Crystal, Symmetry, System, Functional, Remark, Maximum zone-center phonon frequency (no LO-TO splitting) [cm-1]
ordered Ba0.75Ca0.25S, "Cmmm, no. 65", -, DFT (PBEsol), without LO-TO splitting, 250
ordered Mg0.25Zn0.75O, "Amm2, no. 38", -, DFT (PBEsol), without LO-TO splitting, 576
Cu3Ti-type SnCu3, -, shear strain of +3% between the [010] and [100] directions, DFT (PBEsol), without LO-TO splitting, 226
rhombohedral LaAlO3, R-3c, -1.5% biaxial strain in the (0001) plane, DFT (PBEsol), without LO-TO splitting, 783
Zr6Si2Al, "P-62m, no. 189", -, PET-OMAD-S (machine-learned potential), without LO-TO splitting, 392
CuAg2C3N3S3, Cm, +3.6% biaxial strain in the (001) plane, DFT (PBEsol), without LO-TO splitting, 2162
Ag2CsF3, "Immm, no. 71", -, PET-MAD-S 1.6 (machine-learned potential), without LO-TO splitting, 303
TiW3CN3, "P4mm, no. 99", -, PET-OMAD-S (machine-learned potential), without LO-TO splitting, 713
ordered Sn0.125Ge0.75Si0.125, "P3m1, no. 156", -, DFT (PBEsol), without LO-TO splitting, 359
FeLa2Ba, "R3m, no. 160", -, r2SCAN meta-GGA, without LO-TO splitting, 116
Ag4V3, "P6/mmm, no. 191", -, HSE06 hybrid DFT, without LO-TO splitting, 264
AgLaO, "P4/nmm, no. 129", -, WC, without LO-TO splitting, 460
Au3RhV4, "I4/mmm, no. 139", -, HSE06 hybrid DFT, "doubtful: a missing or small moment may come from starting with too little spin, or none; without LO-TO splitting", 260
NbTlBa2O6, "Fm-3m, no. 225", -, DFT (PBEsol), without LO-TO splitting, 784
AgGa2Ge, P4/mmm, -, HSE06 hybrid DFT, without LO-TO splitting, 142
Ga3B4P7, I-4m2, -3% biaxial strain in the (100) plane, MACE-MPA-0 (machine-learned potential), without LO-TO splitting, 537
VCuO3, "Cmcm, no. 63", -, DFT (PBEsol), without LO-TO splitting, 985
GaIn5Se3S3, "P3m1, no. 156", (0001) in-plane biaxial strain of +0.75%, HSE06+D3(BJ), without LO-TO splitting, 293
ordered Ba0.5Sr0.5Cu2, "Immm, no. 71", -, HSE06 hybrid DFT, without LO-TO splitting, 153
ordered In0.6Ga0.4P0.6As0.4, "Imm2, no. 44", -, DFT (PBEsol), without LO-TO splitting, 338
BaHfAs2, R-3m, -, PET-OMat-S (machine-learned potential), without LO-TO splitting, 190
Ir2TiSc, "Cmmm, no. 65", -, DFT (PBEsol), without LO-TO splitting, 307
LuBrI2, "P21/m, no. 11", (010) in-plane biaxial strain of -1.5%, HSE06+D3(BJ), without LO-TO splitting, 167
AlB3P2As2, "P3m1, no. 156", "(0001)-plane biaxial strain: +2%, cell clamped out of plane", HSE06 hybrid DFT, without LO-TO splitting, 761
NaIn2ClBr2, I4/mmm, -, r2SCAN meta-GGA, without LO-TO splitting, 233
ordered Cd0.8Hg0.2Se0.2Te0.8, "I-4m2, no. 119", -, vdW-DF, without LO-TO splitting, 163
InCr2, "I4/mmm, no. 139", -, HSE06 hybrid DFT, without LO-TO splitting, 393
AuCd-type IrMo, -, uniaxial strain ∥ [001]: -2%, DFT (PBEsol), without LO-TO splitting, 241
Sr2CuSn3, Cm, -, MACE-MPA-0 (machine-learned potential), without LO-TO splitting, 147
Nb5Ti, "Cmmm, no. 65", pressurized to 2.5 GPa, r2SCAN meta-GGA, without LO-TO splitting, 225
ordered Zn0.2Cd0.8S0.2Se0.8, "Imm2, no. 44", -, Stillinger-Weber (force field), without LO-TO splitting, 411
Cu4Pt2Ba, "I4/mmm, no. 139", -, HSE06 hybrid DFT, without LO-TO splitting, 209